RuSrP2O8 (space group C2/m), N substituting for O (site 1 of 3), 12.5% N
functional: r²SCAN
lattice constant a: 7.934 Å
lattice constant b: 5.230 Å
lattice constant c: 7.509 Å
mean distance from the doped site to its nearest neighbour: 1.675 Å
change in volume per atom: 0.925 %

Ga2In5P7 (space group P1), Pb substituting for In (site 3 of 5), 1 in 10
functional: HSE
calculated widest gap near the Fermi level: 0.891 eV
calculated gap between filled and empty levels: 0.000 eV

(10-10)-oriented Al2GaP3 surface (space group P31m), 5.8 Å film
functional: GGA-PBEsol
ionization energy: 5.75 eV

(10-11)-oriented TaTi2 surface (space group P6/mmm), 6.8 Å film
functional: PET-MAD-S 1.6 (machine-learned potential)
remark: doubtful: the cells may differ in a second way, such as a distortion that only some of them made, so their differences needn't come from the stated change
surface energy: 2.40 J/m²

(001)-oriented SnNb2 surface (space group I4/mmm), 9.1 Å film
functional: r²SCAN
calculated band gap: 0.00 eV

Mn5B2Ge (space group I4/mcm)
functional: SCAN+rVV10
density of states within about 0.4 eV of the Fermi level: 0.494 states/eV per atom
spin polarisation near the Fermi level: 19.17 %
largest spin moment on one atom: 2.827 μB

(100)-oriented TaTi2Ge2 surface (space group P4/mbm), 6.8 Å film
functional: HSE
density of states within about 0.2 eV of the Fermi level: 0.529 states/eV per atom

orthorhombic Al6Mn, Ni substituting for Al (site 1 of 3), 1 in 24
functional: TM
remark: doubtful: it includes the strain energy of another functional's geometry
substitution energy: -0.17 eV

BaSnF6 (space group Fm-3m), neutral Cu interstitial, 32-atom cell
functional: MS-B86bl
net spin moment of the cell: 1 μB
largest spin moment on one atom: 0.314 μB

B2 TiRu (space group Pm-3m), Fe substituting for Ti, 1 in 16
functional: PBEsol+DMFT
largest lasting moment of a d shell in the paramagnet: 2.886 μB
largest instantaneous moment of a d shell: 3.037 μB

(110)-oriented Zn3Ca2Ge surface (space group Pmc21), 3.8 Å film
functional: GGA-PBEsol
work function: 4.29 eV

Ta3W4Cr (space group P4/mmm)
functional: SOGGA
remark: doubtful: it includes the strain energy of another functional's geometry
formation energy: -0.03 eV per atom

Zn5CdTe6 (space group P-4m2), Li substituting for Zn (site 3 of 3), 1 in 10
functional: r²SCAN
lattice constant a: 4.346 Å
lattice constant c: 18.86 Å
mean distance from the doped site to its 4 nearest neighbours: 2.709 Å
change in volume per atom: 0.123 %

Sc5Ge3 (space group P63/mcm)
functional: GGA-PBEsol
density of states within about 0.4 eV of the Fermi level: 0.668 states/eV per atom

(11-20)-oriented SnAu2Sb surface (space group R3m), 4.1 Å film
functional: HSE
work function: 4.68 eV

Y4Ba4Sb3As (space group Amm2)
functional: GGA-PBEsol
volume: 33.3 Å³ per atom

ZrHfSSe3 (space group Cm), 2D sheet, 3 layers
functional: r2SCAN+D3(BJ)
remark: doubtful
electron affinity: 5.19 eV

(11-20)-oriented AlGaIrCa surface (space group R3m), 4.3 Å film
functional: GGA-PBEsol
work function: 3.04 eV

Sb2Se2Te (space group R3m), Cu substituting for Sb (next to 3 Se and 3 Te), 1 in 14
functional: r2SCAN+rVV10
lattice constant a: 4.091 Å
lattice constant c: 29.72 Å
mean distance from the doped site to its 6 nearest neighbours: 3.203 Å
change in volume per atom: -1.301 %

CrFePt6 (space group P4/mmm)
functional: GGA-PBEsol
density of states within about 0.4 eV of the Fermi level: 1.220 states/eV per atom
spin polarisation near the Fermi level: 11.45 %
largest spin moment on one atom: 3.242 μB

CsRbPb2Bi2 (space group Imm2), (010) surface, 14.0 Å film
functional: HSE
mean distance to the nearest neighbour: 3.391 Å
distance between the film's outermost nuclei: 13.76 Å
shortest distance between two atoms: 3.029 Å

Ca2Ni3AlSi4 (space group P-4m2)
functional: r²SCAN
lattice constant a: 3.949 Å
lattice constant c: 9.990 Å

Al2AuZr (space group P4/mmm), neutral Al vacancy defect, 32-atom cell, from the pure elements
functional: PET-OMAD-S (machine-learned potential)
formation energy: 2.02 eV

Ca2Ni (space group Cmcm), (001) surface, 4.0 Å film
functional: GGA-PBEsol
work function: 2.57 eV